Computed values

crystal; space group; theory; average volume per atom [Å³/atom]
ordered Hf₀.₈Zr₀.₂O₂; C2/m; SevenNet-l3i5 (machine-learned potential); 11.0